r²SCAN run on Na3Ag3W2O6F6 (R-3) finished: ⟨q_Bader⟩(Na) = 0.91 e, ⟨q_Bader⟩(Ag) = 0.75 e, ⟨q_Bader⟩(W) = 3.10 e, ⟨q_Bader⟩(O) = -1.07 e, ⟨q_Bader⟩(F) = -0.80 e
r²SCAN+rVV10 run on Ba₂OBrF (P3m1, #156) finished: ⟨q_Bader⟩(Ba) = 1.55 e, ⟨q_Bader⟩(O) = -1.45 e, ⟨q_Bader⟩(Br) = -0.80 e, ⟨q_Bader⟩(F) = -0.85 e
r²SCAN run on NiCu₂Al₃ (Cmmm, #65) finished: ⟨q_Bader⟩(Ni) = -2.08 e, ⟨q_Bader⟩(Cu) = -1.13 e, ⟨q_Bader⟩(Al) = 1.45 e
r²SCAN run on TbB₄ (P4/mbm, #127) finished: ⟨q_Bader⟩(Tb) = 1.69 e, ⟨q_Bader⟩(B) = -0.42 e
r²SCAN+rVV10 run on KCd2SbBr8 (P2/m) finished: ⟨q_Bader⟩(K) = 0.82 e, ⟨q_Bader⟩(Cd) = 1.10 e, ⟨q_Bader⟩(Sb) = 1.44 e, ⟨q_Bader⟩(Br) = -0.56 e
r²SCAN run on CaGaSn2 (I4/mmm) finished: ⟨q_Bader⟩(Ca) = 1.31 e, ⟨q_Bader⟩(Ga) = -0.32 e, ⟨q_Bader⟩(Sn) = -0.50 e
r²SCAN run on SrZn2In2 (I4/mmm) finished: ⟨q_Bader⟩(Sr) = 1.38 e, ⟨q_Bader⟩(Zn) = -0.21 e, ⟨q_Bader⟩(In) = -0.48 e
r²SCAN run on VPdPt (Imm2, #44) finished: ⟨q_Bader⟩(V) = 1.24 e, ⟨q_Bader⟩(Pd) = -0.42 e, ⟨q_Bader⟩(Pt) = -0.82 e
r²SCAN run on MnCoZn (I4mm, #107) finished: ⟨q_Bader⟩(Mn) = 0.45 e, ⟨q_Bader⟩(Co) = -0.35 e, ⟨q_Bader⟩(Zn) = -0.10 e
r²SCAN+U run on Mn2FeReO6 (P21/c) finished: ⟨q_Bader⟩(Mn) = 1.56 e, ⟨q_Bader⟩(Fe) = 1.54 e, ⟨q_Bader⟩(Re) = 2.78 e, ⟨q_Bader⟩(O) = -1.24 e
r²SCAN run on Bi₂(AsO₅)(OH) (Cm, #8) finished: ⟨q_Bader⟩(Bi) = 1.99 e, ⟨q_Bader⟩(H) = 0.61 e, ⟨q_Bader⟩(As) = 2.79 e, ⟨q_Bader⟩(O) = -1.23 e
r²SCAN run on Y₄CuIn₃ (P4/mmm, #123) finished: ⟨q_Bader⟩(Y) = 1.44 e, ⟨q_Bader⟩(Cu) = -1.56 e, ⟨q_Bader⟩(In) = -1.39 e
r²SCAN+U run on Cs2RbV3F12 (P-1) finished: ⟨q_Bader⟩(Cs) = 0.95 e, ⟨q_Bader⟩(Rb) = 0.91 e, ⟨q_Bader⟩(V) = 2.12 e, ⟨q_Bader⟩(F) = -0.76 e
r²SCAN+rVV10 run on CaPbInCl₅ (C2/c, #15) finished: ⟨q_Bader⟩(Ca) = 1.60 e, ⟨q_Bader⟩(Pb) = 1.31 e, ⟨q_Bader⟩(In) = 0.82 e, ⟨q_Bader⟩(Cl) = -0.75 e
r²SCAN run on TiCrMnIr (F-43m) finished: ⟨q_Bader⟩(Ti) = 1.38 e, ⟨q_Bader⟩(Cr) = 0.33 e, ⟨q_Bader⟩(Mn) = 0.50 e, ⟨q_Bader⟩(Ir) = -2.21 e
r²SCAN run on Ni₂Pt (Pnma, #62) finished: ⟨q_Bader⟩(Ni) = 0.29 e, ⟨q_Bader⟩(Pt) = -0.57 e